DFT results

Q: What does DFT (r2SCAN) give for Zn2InNbN4 (zinc indium niobium nitride) [Pmn21]?
A: The theoretical least direct gap is 2.49 eV.